r2SCAN + a Boltzmann size-effect model run on CaZn5 (space group P6/mmm), (11-20) top surface, current in that plane and perpendicular to [0001], single crystal with fully diffuse surfaces (remark: not checked against measurements; its bulk resistivity comes from a calculation that missed its lab check) finished: square-wire resistivity at 295 K and 5 nm linewidth = 37.7 μΩ-cm, square-wire resistivity at 295 K and 10 nm linewidth = 25.4 μΩ-cm, square-wire resistivity at 295 K and 20 nm linewidth = 19.4 μΩ-cm
PBEsol + a Boltzmann size-effect model run on Ga2 Ir1 Li1 (space group Fm-3m, No. 225), no grain boundaries, completely diffuse surface scattering, orientation average (remark: not checked against measurements; its bulk resistivity comes from a calculation that missed its lab check) finished: square-wire resistivity at 295 K and 5 nm linewidth = 32.4 μΩ-cm, square-wire resistivity at 295 K and 10 nm linewidth = 24.3 μΩ-cm, square-wire resistivity at 295 K and 20 nm linewidth = 20.3 μΩ-cm, square-wire resistivity at 295 K and 50 nm linewidth = 18.1 μΩ-cm
r2SCAN + a Boltzmann size-effect model run on tetragonal tin monophosphide, (111) single crystal, transport along [1-10], fully diffuse surface scattering (p = 0) (remark: not checked against measurements; its bulk resistivity comes from a calculation that missed its lab check) finished: square-wire resistivity at 295 K and 5 nm linewidth = 14.7 μΩ-cm, square-wire resistivity at 295 K and 10 nm linewidth = 10.3 μΩ-cm, square-wire resistivity at 295 K and 20 nm linewidth = 8.13 μΩ-cm
RPBE + a Boltzmann size-effect model run on Ca1 Ge2 Ni2 (space group I4/mmm, No. 139), no grain boundaries, completely diffuse surface scattering, orientation average (remark: not checked against measurements; its bulk resistivity comes from a calculation that missed its lab check) finished: square-wire resistivity at 295 K and 5 nm linewidth = 40.5 μΩ-cm, square-wire resistivity at 295 K and 10 nm linewidth = 30.2 μΩ-cm, square-wire resistivity at 295 K and 20 nm linewidth = 25.2 μΩ-cm, square-wire resistivity at 295 K and 50 nm linewidth = 22.3 μΩ-cm
r2SCAN + a Boltzmann size-effect model run on Ag2 Ge2 Sr1 (space group I4/mmm, No. 139), (111) single crystal, transport along [1-10], fully diffuse surface scattering (p = 0) (remark: not checked against measurements; its bulk resistivity comes from a calculation that missed its lab check) finished: square-wire resistivity at 295 K and 5 nm linewidth = 54.5 μΩ-cm, square-wire resistivity at 295 K and 10 nm linewidth = 34.8 μΩ-cm, square-wire resistivity at 295 K and 20 nm linewidth = 24.8 μΩ-cm
r2SCAN + a Boltzmann size-effect model run on Ag2 Ge1 Li1 (space group Fm-3m, No. 225), (110) single crystal, transport along [1-10], fully diffuse surface scattering (p = 0) (remark: not checked against measurements; its bulk resistivity comes from a calculation that missed its lab check; the phonons aren't converged) finished: square-wire resistivity at 295 K and 5 nm linewidth = 36.8 μΩ-cm, square-wire resistivity at 295 K and 10 nm linewidth = 24.6 μΩ-cm, square-wire resistivity at 295 K and 20 nm linewidth = 18.6 μΩ-cm
r2SCAN + a Boltzmann size-effect model run on Be1 Pd2 (space group I4/mmm, No. 139), no grain boundaries, completely diffuse surface scattering, orientation average (remark: not checked against measurements; its bulk resistivity comes from a calculation that missed its lab check) finished: square-wire resistivity at 295 K and 5 nm linewidth = 21.4 μΩ-cm, square-wire resistivity at 295 K and 10 nm linewidth = 12.6 μΩ-cm, square-wire resistivity at 295 K and 20 nm linewidth = 8.08 μΩ-cm, square-wire resistivity at 295 K and 50 nm linewidth = 5.28 μΩ-cm
r2SCAN + a Boltzmann size-effect model run on Al8 Mo3 (space group C2/m, No. 12), single-crystalline, (010) top surface, in-plane current with I ⟂ [100], specularity parameter p = 0 at all surfaces (remark: not checked against measurements; its bulk resistivity comes from a calculation that missed its lab check; it has a gap in HSE06, so may be no metal) finished: square-wire resistivity at 295 K and 5 nm linewidth = 977 μΩ-cm, square-wire resistivity at 295 K and 10 nm linewidth = 591 μΩ-cm, square-wire resistivity at 295 K and 20 nm linewidth = 388 μΩ-cm